rSCAN predicts that tetragonal VAg8 in I4/mmm, No. 139 (remark: doubtful: it includes the strain energy of another functional's geometry) has an enthalpy of formation of 0.12 eV per atom. vdW-DF2 gives monoclinic Sr2HfSbO6 in P2_1/c, No. 14 (remark: doubtful: it includes the strain energy of another functional's geometry) an enthalpy of formation of -2.90 eV per atom. PBEsol predicts that orthorhombic CsInHgSe2 in Cmme, No. 67 has an enthalpy of formation of -0.43 eV per atom. optPBE-vdW predicts that monoclinic MnAu2 in C2/m, No. 12 has an enthalpy of formation of -0.03 eV per atom. HSE06 predicts that rhombohedral Be2Zn3Te5 in R3m, No. 160 (remark: doubtful: it includes the strain energy of another functional's geometry) has an enthalpy of formation of -0.53 eV per atom. PET-MAD-S 1.6 (machine-learned potential) predicts that LaRuIrAsP in C222 has an enthalpy of formation of -1.00 eV per atom. PBEsol gives MgHfTiAg in P4mm an enthalpy of formation of -0.07 eV per atom. SevenNet-l3i5 (machine-learned potential) gives orthorhombic BiScO3 (bismuth scandate) in Pcca, No. 54 an enthalpy of formation of -2.32 eV per atom. BEEF-vdW gives hexagonal YRu3B2 in P6/mmm, No. 191 an enthalpy of formation of -0.46 eV per atom. PET-OMat-S (machine-learned potential) predicts that orthorhombic FeIr2Co in Pmmn, No. 59 has an enthalpy of formation of -0.03 eV per atom. LDA predicts that trigonal Nb2CuCS2 in P3m1, No. 156 (remark: doubtful: it includes the strain energy of another functional's geometry) has an enthalpy of formation of -0.87 eV per atom. vdW-DF3-opt2 predicts that half-Heusler HfPtPb in F-43m has an enthalpy of formation of -0.67 eV per atom. r2SCAN gives orthorhombic Sc2ZnS in Cmcm, No. 63 an enthalpy of formation of -1.25 eV per atom. rSCAN predicts that K2Li2SrP2 in R-3m (remark: doubtful: it includes the strain energy of another functional's geometry) has an enthalpy of formation of -0.72 eV per atom. PET-OMat-S (machine-learned potential) predicts that orthorhombic Ba2ZnAl in Imm2, No. 44 has an enthalpy of formation of -0.15 eV per atom. r2SCAN gives BeSnSi2As4 in I-4 an enthalpy of formation of 0.05 eV per atom. RPA@PBEsol gives monoclinic Fe3Pt in P2/m, No. 10 (remark: doubtful: it includes the strain energy of another functional's geometry) an enthalpy of formation of -0.16 eV per atom. SevenNet-0 (machine-learned potential) predicts that monoclinic MnAu3Ga in P2_1/m, No. 11 has an enthalpy of formation of -0.13 eV per atom. r2SCAN gives monoclinic NbTaCu2Al4 in C2, No. 5 an enthalpy of formation of -0.15 eV per atom. GAM predicts that tetragonal KTl2TaSe4 in I-42m, No. 121 has an enthalpy of formation of -0.64 eV per atom. PBEsol predicts that tetragonal Co3In2 in P4/mmm, No. 123 has an enthalpy of formation of 0.13 eV per atom. mBEEF predicts that hexagonal Sc6FeSe2 in P-62m, No. 189 has an enthalpy of formation of -0.71 eV per atom. PBEsol gives monoclinic Ba2SiTeSe3 in P2_1/m, No. 11 an enthalpy of formation of -1.39 eV per atom. r2SCAN gives cubic TiIr7 in Fm-3m, No. 225 an enthalpy of formation of -0.40 eV per atom. PET-OMat-S (machine-learned potential) gives orthorhombic Rb2PtBrCl2I in Amm2, No. 38 an enthalpy of formation of -1.34 eV per atom. PET-OMat-S (machine-learned potential) gives Sr2AsI in R-3m an enthalpy of formation of -1.50 eV per atom. AM05 gives trigonal MgBeCd2Te4 in P3m1, No. 156 an enthalpy of formation of -0.41 eV per atom. SOGGA gives cubic AgFeIr2 in Fm-3m, No. 225 an enthalpy of formation of 0.46 eV per atom. r2SCAN gives tetragonal Y4SnN5 in I4/m, No. 87 an enthalpy of formation of -1.50 eV per atom. r2SCAN+rVV10+SOC gives monoclinic Bi2Se3S in Cm, No. 8 (remark: doubtful: it includes the strain energy of another functional's geometry) an enthalpy of formation of -0.28 eV per atom. r2SCAN predicts that AuGa2PSe2 in I-4m2 has an enthalpy of formation of -0.40 eV per atom. SOGGA predicts that tetragonal Co2Ti3Al3 in P4/mmm, No. 123 (remark: doubtful: it includes the strain energy of another functional's geometry) has an enthalpy of formation of -0.46 eV per atom.